α-cristobalite SiO2(101) with 4.9 Si-H per nm², etch step (*O)3SiH + HF(g) → (*O)3SiF + H2(g) (HF replacing H), supercell cross-section 1.63 nm² / HSE06-D3(BJ)//r²SCAN+rVV10 / calculated E_gap (thin slab, incl. surface states, before reaction): 8.43 eV / E_HOMO − E_vac of the slab before reaction: -8.94 eV / vacuum-aligned LUMO level of the starting slab: -0.51 eV / calculated E_gap (thin slab, incl. surface states, TS): 8.27 eV / calculated band gap Eg of the thin slab after reaction (surface states included, any gas-phase product removed): 8.49 eV / vacuum-referenced energy of the slab's highest occupied state after reaction and desorption of any volatile product: -9.12 eV
interstitial H near the interface of amorphous HfO2 on amorphous In2O3, 0.5 Å into the amorphous HfO2 from interface 2, bonded to 1 O at charge +1, bonded to 2 In at charge -1 / TASK (remark: one site in one model; a metastable level in HSE06; its depth differs with its charge; the same calculation in HSE06 missed its lab check) / E(0/-1) − EV, with EV of amorphous In₂O₃: 0.79 eV
amorphous Al₂O₃ with 7.2 OH/nm², WCl5 adsorbed on a full inhibitor layer of (dimethylamino)trimethylsilane (bound by SiMe3(NMe2) + H* → SiC3H9* + C2H7N; 2.7 per nm²), less one molecule per cell,, in-plane cell area 1.11 nm², pressure of the gas 10 Pa / transition-state theory on optB88-vdW//r²SCAN+rVV10 (remark: not checked against measurements; one patch of a glass that a learned potential made; the slab has a lower form; with estimated vibrations) / log10 of the equilibrium fractional coverage by the intact molecule at 400 °C, ignoring reactions: -2.7
tetragonal (P42/nmc) ZrO2 with Gd on 12.5% of the cation sites, Ge on 6.25% of the cation sites and compensating vacancies on 3.12% of the O sites, stress-free, one quasi-random Zr26Gd4Ge2O62 cell / DFT-LDA (remark: the same calculation in r2SCAN+rVV10 missed its lab check; the polar phase is strongly distorted) / relative energy (polar Pca2_1 phase = 0): -65.1 meV per formula unit
thermal ALD of RuSi on Ru/Si-terminated CsCl-type RuSi(110) from RuCp2, then SiHCl3, then H2, doses: 10 Pa for 2 s then 100 Pa for 10 s then 100 Pa for 10 s, with 5 s purges / a mean-field microkinetic model on r²SCAN+rVV10//rev-vdW-DF2 (worse than guessing on published processes) (remark: this model missed its lab check; growth from the precursor alone may be false; the model has no sink for the precursor's carbon, so any that stays limits growth; some by-products' volatility is assumed; self-limited growth, off the film's composition, with solid SiC favoured) / net Ru deposition per ALD cycle at 300 °C: 0.28 atoms/nm² / net Si deposition per ALD cycle at 300 °C: 0.42 atoms/nm²
β-Si₃N₄(0001) surface with 6.0 NH₂ and 6.0 NH groups per nm², N atom (in C5H15N2Si; bonded to 2 C and Si; one of 2 alike) of the adsorbed product of the step N-H* + SiMe2(NMe2)2 → N-SiMe(NMe2)2* + CH4, areal coverage of 0.67 per square nanometer / r²SCAN ΔSCF on r²SCAN+rVV10 geometries (remark: not checked against measurements; the product may have lower forms) / N 1s binding energy shift relative to N bonded to 2 C and one Si in gas-phase SiMe2(NMe2)2: -1.16 eV / initial-state component of the N 1s chemical shift with respect to N with one Si and 2 C neighbours in bis(dimethylamino)dimethylsilane vapour: -0.31 eV / N 1s core-level shift due to final-state relaxation (reference: nitrogen attached to 2 C and one Si in an isolated SiMe2(NMe2)2 molecule): -0.85 eV
S atom adsorbed on bare RuAl(110), surface concentration 1.00E14 cm-2 / r²SCAN+rVV10 / shortest bond from adsorbate S to surface Al: 2.40 Å / shortest bond from adsorbate S to surface Ru: 2.26 Å
gas-phase reaction Hf(OMe)3(OtBu) → Hf(OMe)2(OtBu) + OMe / PBE0-D3(BJ) / d(Hf-O) to the leaving ligand in the reactant: 1.916 Å / total Wiberg-Mayer bond order to the leaving ligand: 0.96 / relaxed force constant of the dissociating bond: 405 N/m / Bader charge of the leaving ligand in the reactant: -0.68 e / electronic dissociation energy to frozen fragments: 505 kJ/mol
cubic scandium trialuminide (No. 221), vacancy-mediated cobalt diffusion, replacing aluminum, with an aluminum-site vacancy as its partner / PBEsol on r²SCAN geometries (remark: the same calculation in r2SCAN missed its lab check) / extrinsic diffusion activation energy (fixed vacancy concentration): 1.58 eV
dissociation step *Al(CH₂CHCH₂)Cl₂ → *AlCl₂ + *CH₂CHCH₂ on the (110) facet of NiAl terminated by both Al and Ni / rev-vdW-DF2 (remark: this method missed its lab check) / activation energy (Ea) relative to the adsorbed reactant state: 0.35 eV / saddle-point energy with respect to the gaseous reactant: -1.56 eV
antipolar orthorhombic (Pbca) ZrO2 with Si on 6.25% of the cation sites, clamped to the polar phase's (001) plane at +3% biaxial strain, in its own lowest orientation, one quasi-random Zr30Si2O64 cell / DFT (PBEsol) (remark: not checked against measurements) / smallest of the three pseudocubic lattice parameters: 4.884 Å / intermediate edge length of the pseudocubic cell: 5.189 Å / longest edge of the pseudocubic cell: 5.449 Å
CH₃C(C)CHC(CH₃)CH₂O adsorbed on the Ru (0001) facet / rev-vdW-DF2 / Bader charge on the adsorbate (net): -1.14 e / work function change upon adsorption at one adsorbate per 1.02 nm²: -0.97 eV / ω_max of the adsorbate (harmonic): 2991 cm-1
amorphous Si₂N₂O substrate exposing 1.7 NH₂, 3.4 OH and 3.4 NH sites per square nanometer, reaction O-H* + Ge2H6 → O-GeH3* + GeH4, simulation cell cross-section 1.18 nm² / optB88-vdW//r²SCAN+rVV10 (remark: not checked against measurements; its edge-sharing tetrahedra may be unusually reactive; one patch of a glass that a learned potential made; the slab has a lower form) / final-state energy with products adsorbed, relative to reactants at infinite separation: -0.40 eV / reaction energy including product desorption, relative to the separated reactants: -0.07 eV / desorption energy E_des of the gas-phase product: 0.33 eV
parallel bilayer of BN midway between Ab Bc and Ab Ca stacking, P⊥ = 0.5 GPa, sites bottom → top, anions uppercase / DFT-LDA (remark: not checked against measurements) / energy (enthalpy) relative to Ab Bc stacking: 5.44 meV per unit cell / interlayer spacing d (between the facing atomic planes): 3.219 Å
gas-phase ligand-exchange reaction RhF₆ + AlH(CH₃)₂ → RhHF₅ + Al(CH₃)₂F / CCSD(T)//ωB97X-D3(BJ) (remark: not checked against measurements; a large T1 diagnostic; a species has a lower, rearranged form) / reaction enthalpy ΔHr (298 K): -243.7 kJ/mol
bimolecular oxidative-addition reaction between RhCl(PF₃)₂(g) and CH₃CH₂I(g) producing Rh(C₂H₅)ClI(PF₃)₂(g) / ωB97M-V//ωB97X-D3(BJ) (remark: this method missed its lab check on transition metals' reaction enthalpies) / reaction enthalpy ΔHr (298 K): -85.2 kJ/mol / free enthalpy of reaction ΔrG at 100 °C and 1 bar: -14.5 kJ/mol / free enthalpy of reaction ΔrG at 200 °C and 1 bar: 4.7 kJ/mol / free enthalpy of reaction ΔrG at 300 °C and 1 bar: 23.7 kJ/mol / free enthalpy of reaction ΔrG at 400 °C and 1 bar: 42.5 kJ/mol